optB88-vdW//r2SCAN+rVV10 run on clean W(110) surface, MoO2Br2 adsorbed on a full inhibitor layer of bis(dimethylamino)dimethylsilane (bound by SiMe2(NMe2)2 → SiC4H12N* + C2H6N*; 1.3 per nm²), 1.48 nm² surface unit cell (remark: not checked against measurements) finished: ΔE_ads for the molecularly adsorbed state (negative = stable) = -1.04 eV